Calculated properties

r2SCAN run on MgLa2VO6 (space group R-3), neutral V-on-La antisite, 30-atom cell, from the pure elements finished: formation enthalpy = 4.92 eV
WC run on Mg₂RhIn₃ (space group No. 51), neutral native Mg interstitial, 24-atom supercell, referenced to the pure elements (remark: doubtful: it includes the strain energy of another functional's geometry) finished: formation enthalpy = 1.39 eV
HSE06 run on MgPb3S2Se2 (space group Pmm2), neutral Se vacancy (site 1 of 2), 32-atom cell, from the pure elements (remark: doubtful: it includes the strain energy of another functional's geometry) finished: formation enthalpy = 2.36 eV
PET-OMat-S (machine-learned potential) run on Nb₃Br₈, neutral missing Br atom (site 3 of 4) in a sheet, 33-atom simulation cell, Br-rich chemical potentials finished: formation enthalpy = 2.69 eV